Simulation summary

wurtzite beryllium oxide (P6₃mc, #186), -1.5% [0001] uniaxial strain; HSE06+BSE; binding energy of the lowest direct exciton 0.660 eV; energy of the lowest bright exciton 8.922 eV; refractive index at 589 nm with excitons 1.790; vs experiment: unstrained BeO (hexagonal, P63mc): refractive index = 1.719 (293 K); unstrained BeO (wurtzite, P63mc): exciton binding energy = 175 meV
Zn3SeTe2 (P-4m2); PBEsol; volume 26.0 Å³/atom
AgO₂Pd (Pmmm, #47); PET-OMAD-S (machine-learned potential); volume 13.4 Å³/atom
AlCuNi (Cmcm, #63); LDA; formation energy -0.44 eV/atom
W3CuAl2 (P2/m); r²SCAN; volume 14.8 Å³/atom
Ba₂Cl₂O₂Zn (C2/m, #12); r2SCAN+D3(BJ)-ATM; theoretical band gap 4.54 eV
BaNiP₂Rh (I4̄m2, #119); HSE06; volume 19.2 Å³/atom
Nb5Cu (Cmmm); HSE06; lowest optical phonon at the zone centre (negative if imaginary) 109.8 cm⁻¹
MgSc2In (P4/mmm); PBEsol; phonon-limited resistivity at 300 K 26.9 μΩ cm
BaSc2As2 (I4/mmm); PBEsol; density of states within about 0.2 eV of the Fermi level 0.996 states/eV per atom; shear modulus (Hill average) 24.69 GPa; Young's modulus (Hill average) 62.60 GPa; elastic constant C11 91.29 GPa; elastic constant C12 29.57 GPa; elastic constant C13 26.25 GPa
GeIKO₆ (P312, #149); PBEsol; volume 14.8 Å³/atom
ordered Mg₀.₂₅Hg₀.₇₅Se (P4̄3m, #215); LDA; volume 27.3 Å³/atom
chalcopyrite silver aluminum selenide, -1% [001] uniaxial strain; PBEsol (remark: without LO-TO splitting); highest zone-center phonon frequency 355 cm-1
Ag₃HfLiSe₄ (P4̄3m, #215); r²SCAN; formation energy -0.78 eV/atom
K₂Li₂SeTe (P4mm, #99); LDA; static dielectric constant 8.3
TaMo (C2/m); WC (remark: doubtful: it includes the strain energy of another functional's geometry); formation energy -0.15 eV/atom
CdO₂Sn (I4̄2d, #122); r²SCAN; density 6.197 g/cm³; mean distance to the nearest neighbour 2.241 Å; lattice constant a 5.146 Å; lattice constant c 10.65 Å; mean distance from the Sn site to its 4 nearest neighbours 2.281 Å
ordered NbAs₀.₂₅P₀.₇₅ (Pmm2, #25); PBEsol; bulk modulus 196 GPa
CuInSn (P4₂/mmc, #131); LDA; formation energy 0.02 eV/atom
lead metaniobate (C2/m, #12); HSE06; formation energy -2.44 eV/atom
L12 Pt₃Ti (Pm3̄m, #221); MACE-MPA-0 (machine-learned potential); formation energy -0.86 eV/atom
Y2Fe2CSi2 (C2/m), at 3 GPa; r²SCAN (remark: without LO-TO splitting); highest zone-center phonon frequency 873 cm-1
K₂Na₂OSe (P4mm, #99), +1.6% (100) biaxial strain; r²SCAN; volume 22.9 Å³/atom
MgSc2Cu (P4/mmm); MACE-MPA-0 (machine-learned potential); lowest optical phonon at the zone centre (negative if imaginary) 119.1 cm⁻¹
MgCdHgS3 (P3m1); PBEsol; density 4.947 g/cm³; mean distance to the nearest neighbour 2.491 Å; lattice constant a 4.104 Å; lattice constant c 9.974 Å; mean distance from the S site to its 4 nearest neighbours 2.508 Å
MgSSeZn (Cc, #9); HSE06 (remark: doubtful: it includes the strain energy of another functional's geometry); energy of mixing from Mg2SSe and Zn2SSe in the I-42d structure 7.123 meV/atom
CsCl-type cobalt monosilicide (Pm3̄m, #221), -1.5% (001) biaxial strain; LDA; density of states within about 0.2 eV of the Fermi level 0.934 states/eV per atom; mean Fermi velocity 2.759 10⁵ m/s; spin polarisation near the Fermi level -28.86 %; largest spin moment on one atom 0.256 μB
AlPt₂Si₂ (C2/m, #12); HSE06; theoretical band gap 0.00 eV
CoCrPd₂ (P4/mmm, #123); HSE06 (remark: doubtful: it relaxed to a cell whose proportions differ from the given one's by over 8%); lowest optical phonon at the zone centre (negative if imaginary) 105.6 cm⁻¹
CaMg2P2O8 (P-3); PBEsol; lowest optical phonon at the zone centre (negative if imaginary) 80.38 cm⁻¹; mean electronic relative permittivity 2.519; mean lattice thermal conductivity at 300 K 2.409 W/(m K); lattice thermal conductivity across the c axis at 300 K 2.456 W/(m K); lattice thermal conductivity along the c axis at 300 K 2.315 W/(m K); mean lattice thermal conductivity at 300 K with a single isotope of each element 2.414 W/(m K)
HfLa₂O₆Sr (R3̄, #148); SevenNet-l3i5 (machine-learned potential); formation energy -3.34 eV/atom
YScInN3 (P3m1), -1.5% biaxial strain in the (10-10) plane; PET-MAD-S 1.6 (machine-learned potential); mean lattice thermal conductivity at 300 K 10.77 W/(m K); lattice thermal conductivity across the c axis at 300 K 11.41 W/(m K); lattice thermal conductivity along the c axis at 300 K 9.484 W/(m K); mean lattice thermal conductivity at 300 K with a single isotope of each element 10.77 W/(m K)